First-principles data

With vdW-DF-cx, we obtain for the bcc W(110) / one sheet of h-BN / bcc W(110) junction (listed from the bottom up, matched at 7:9:7 surface cells, strained by up to 1.6%, each crystal's close-packed rows turned from the last one's by 6° then 6°, taking the sheet's zigzag rows) (remark: the same calculation in r2SCAN missed its lab check; an idealized interface; a layer is distorted or partly rebuilt) a work of adhesion (between the h-BN and the upper W) of 1.45 J/m².